First-principles data

## CsPd2F5 (space group C2/c), neutral H interstitial, 32-atom cell
SG4 results
DOS near EF (about ±0.4 eV): 0.333 states/eV per atom

## Ir2Co2PbGeO12 (space group P31m)
LDA results
DOS near EF (about ±0.4 eV): 0.692 states/eV per atom
highest spin moment of any atom: 0.001 μB

## TiNbPdZn (space group P4mm), neutral O_i, cell size N_atoms = 32
BEEF-vdW results
DOS near EF (about ±0.4 eV): 0.754 states/eV per atom

## Ba2MgAl7 (space group P-4m2), Ag_Mg, site fraction 1/4
r2SCAN results
DOS near EF (about ±0.4 eV): 0.291 states/eV per atom

## Y3FeAl3Si2 (space group P-62m), Ni_Si, site fraction 1/6
PBEsol results
DOS near EF (about ±0.4 eV): 0.627 states/eV per atom

## Mg2ZrPt3 (space group P-3m1), neutral V_Mg (site 1 of 3), cell size N_atoms = 36
r2SCAN+SOC results
DOS near EF (about ±0.4 eV): 0.484 states/eV per atom

## D022 Pd3In, Co_Pd (site 1 of 2), site fraction 1/24
r2SCAN+rVV10 results
remark: doubtful: the cell isn't fully relaxed
DOS near EF (about ±0.4 eV): 0.418 states/eV per atom
spin polarization near the Fermi level: -8.66 %
total spin magnetic moment of the cell: 2.474 μB
highest spin moment of any atom: 2.274 μB

## Y2Pd2Ga3 (space group C2/m), neutral V_Ga (6-fold site), cell size N_atoms = 28
MS-B86bl results
DOS near EF (about ±0.4 eV): 0.591 states/eV per atom

## Ta2GaC MAX phase (space group P6_3/mmc), Bi_Ga, site fraction 1/8
r2SCAN results
DOS near EF (about ±0.4 eV): 0.379 states/eV per atom

## Ti3Pt2PdZnIn2 (space group Amm2), neutral C_i, cell size N_atoms = 27
r2SCAN+D3(BJ)-ATM+SOC results
DOS near EF (about ±0.4 eV): 0.580 states/eV per atom

## Ti3Ir2NiInAl2 (space group Amm2), neutral Al_Ir, cell size N_atoms = 27
PBEsol results
DOS near EF (about ±0.4 eV): 0.505 states/eV per atom

## AuInSTe (space group Cm)
GAM results
remark: doubtful: this method may have relaxed the cell to another structure than the given one
DOS near EF (about ±0.4 eV): 0.304 states/eV per atom

## NbMo2CrN4 (space group P3m1), Sb_Nb, site fraction 1/4
PBEsol results
DOS near EF (about ±0.4 eV): 0.461 states/eV per atom

## NbCr (space group Pm-3m), neutral Cr_Nb, cell size N_atoms = 32
LDA results
DOS near EF (about ±0.4 eV): 0.994 states/eV per atom

## Sr3CaPt2Cu2Al8 (space group Cm)
r2SCAN+SOC results
DOS near EF (about ±0.4 eV): 0.398 states/eV per atom

## Zr2Zn3 (space group P4/mbm)
PBEsol results
DOS near EF (about ±0.4 eV): 0.511 states/eV per atom